Calculated properties

When Ge2LuO7Y (C2) is calculated with DFT (PBEsol) (remark: doubtful: the cells may differ in a second way, such as a distortion that only some of them made, so their differences needn't come from the stated change), the highest Γ-point phonon frequency of the simulation cell is 907.1 1/cm.
We ran DFT (PBEsol) on CuLaSc2 (P4mm) and found that its formation enthalpy is 0.0 eV atom⁻¹.
When Cu2Nb (P6/mmm) is calculated with HSE06 hybrid DFT, the formation enthalpy is 0.0 eV atom⁻¹.
We ran DFT (PBEsol) on YAgTeSe (Cmm2) and found that its CBM effective mass is 0.40 mₑ.
We ran PET-OMat-S (machine-learned potential) on ordered Cd0.8Hg0.2Se (I-4m2) and found that its arithmetic mean of the Voigt and Reuss shear moduli is 14.83 GPa, its Hill-averaged Young's modulus is 39.95 GPa, its elastic stiffness coefficient c11 is 68.19 GPa, its elastic stiffness coefficient c12 is 24.91 GPa, its elastic stiffness coefficient c13 is 37.87 GPa and its elastic stiffness coefficient c33 is 54.69 GPa.
When ordered HgSi0.25Ge0.75Te (P3m1) ((0001) plane strained biaxially by -2.25%, remaining dimensions unchanged) is calculated with HSE06 hybrid DFT, the calculated energy gap is 0.0 eV.
We ran r²SCAN+D4 on Na2O4Rb2Th (C2/m) and found that its formation enthalpy is -2.3 eV atom⁻¹.
When BaCaIn2Al2Te8 (P422) (-2% biaxial strain in the (001) plane) is calculated with r2SCAN meta-GGA, the static k value is 12.
When Mo3Rh (Pm-3n) is calculated with HSE03+SOC, the calculated energy gap is 0.0 eV.
When ordered Cs0.5Na0.5InO (Cm) is calculated with optB88-vdW, the calculated minimum direct band gap is 1.483 eV.
When AgBBaSe3 (C2/m) (at 6 gigapascals) is calculated with SG4, the calculated energy gap is 0.4 eV.
We ran HSE06 hybrid DFT on CuInSiO4 (Imma) and found that its calculated minimum direct band gap is 1.586 eV.